Computed values

Ge2TeSe (space group Pm) / r²SCAN+rVV10 / mean Bader charge (Ge): 0.54 e / mean Bader charge (Te): -0.39 e / mean Bader charge (Se): -0.68 e
AuIn5Te8 (space group P-42m) / r²SCAN+rVV10 / bulk modulus: 30 GPa
CsAg2YBr6 (space group R3) / r²SCAN+rVV10 / band centre from the valence band top (filled shells, Br 4p): -2.50 eV
LiLaGe (space group P-62m) / DFT (r2SCAN) / energy of formation: -0.78 eV per atom
HfCu2Zn4 (space group I4/mmm) / DFT (r2SCAN) / elastic constant (C11): 203 GPa / elastic constant (C12): 104 GPa / elastic constant (C13): 72.4 GPa / elastic constant (C33): 247 GPa / elastic constant (C44): 41.5 GPa / elastic constant (C66): 65.0 GPa
Na3FeTe2O9 (space group C2/m) / r²SCAN+U / nearest neighbours (Te–O): 1.86 Å / nearest neighbours (Fe–O): 1.96 Å / nearest neighbours (Na–O): 2.54 Å
SrCuGa3 (space group Cmcm) / DFT (r2SCAN) / nearest neighbours (Cu–Ga): 2.47 Å / nearest neighbours (Sr–Ga): 3.23 Å
tetragonal niobium oxyphosphate / GW (G0W0@r²SCAN) / calculated band gap: 5.71 eV
Ta3MoSe2S6 (space group Imm2) / r²SCAN+rVV10 / nearest neighbours (Mo–S): 2.42 Å / nearest neighbours (Ta–S): 2.45 Å / nearest neighbours (Mo–Se): 2.54 Å
CaIrGa (space group Imma) / DFT (r2SCAN) / absorption of a small sphere in water (400 to 700 nm): 24 μm²/μm³ / absorption of a small sphere in water (700 to 1350 nm): 5.5 μm²/μm³
elpasolite dipotassium sodium hexafluoroaluminate / DFT (r2SCAN) / gap slope with pressure: 133 meV/GPa / calculated gap slope with log volume: -7.21 eV / calculated least direct gap slope with log volume: -7.21 eV / hydrostatic bulk modulus: 54.3 GPa
CaYPtSi3 (space group Imm2) / DFT (r2SCAN) / mean Bader basin volume (Ca): 12.9 Å³ / mean Bader basin volume (Y): 15.6 Å³ / mean Bader basin volume (Pt): 27.7 Å³ / mean Bader basin volume (Si): 20.6 Å³
CsK2PuO5 (space group Immm) / DFT (r2SCAN) / hole mass (along b): 3.1 m_e / hole mass (along c): 5.5 m_e / hole mass (along a): 7.5 m_e
TbTmGeCl2 (space group P3m1) / r²SCAN+rVV10 / hole mass (in the ab plane): 0.65 m_e / hole mass (along c): 17 m_e
La2Pd4ZnAs3 (space group P-4m2) / DFT (r2SCAN) / colour CIELAB (L*): 71 / colour CIELAB (a*): 5 / colour CIELAB (b*): 1 / colour CIELAB (C*): 5
C8H6Br2CuN2 (space group C2/m) / r²SCAN+rVV10 / energy above hull: 248 meV/atom / cohesive energy: 4.92 eV/atom / density: 2.69 g/cm³